Computed values

compound & symmetry & system & functional & surface energy [J/m²] \\
\hline
LiSi2N3 & Cmc21 & (010) surface & r2SCAN+rVV10 & 2.32 \\
Pt$_{3}$Co$_{8}$(112) & C2/m & - & r²SCAN & 2.08 \\
CuNbZr(001) & P4/nmm & - & r²SCAN & 1.94 \\
ZrZn & Pm-3m & (310) surface & r²SCAN & 2.02 \\
Au$_{8}$Rh(100) & I4/mmm & - & r²SCAN & 1.16 \\
Mg15HgIn4 & P4/mmm & (001) surface & r²SCAN & 0.80 \\
Cd2ZnSe3 & Cmc21 & (310) surface & r2SCAN+rVV10 & 0.45 \\
ZnNbTi$_{2}$(210) & F-43m & - & r²SCAN & 1.91 \\
ordered CdTe$_{0.25}$S$_{0.75}$(210) & Pmn2$_{1}$ & - & r2SCAN+rVV10 & 0.46 \\
SrRaNBr(01-15) & R-3m & - & r2SCAN+rVV10 & 0.48 \\
Ti$_{4}$Cu$_{3}$CaO$_{12}$(110) & Im-3 & - & r²SCAN & 1.30 \\
epsilon-Fe$_{3}$C(11-22) & - & - & r²SCAN & 2.25 \\